fluorinated C-type In$_{2}$O$_{3}$(111), 10.1 F per nm², etch step *InF3 + *O + HF(g) + H2O(g) → *InF3-F + *O-H + H2O(g) (HF splitting its H-F bond over InF3 and O, with H2O as the proton's relay), at a site with one In that starts bonded to O at 2.09, O at 2.17, O at 2.29, F at 2.11, F at 2.16 and F at 2.24 Å, 1.78 nm² cell | r2SCAN+rVV10 (remark: the surface has many forms, and lower ones may exist) | In-F distance at the transition state (a bond that the reaction forms) 2.05 Å | O-H distance at the TS (shorter of the two bonds formed) 1.09 Å | O-H distance at the TS (longer of the two bonds formed) 1.41 Å | scissile F–H bond length in the transition structure 1.28 Å | scissile O–H bond length in the transition structure 1.09 Å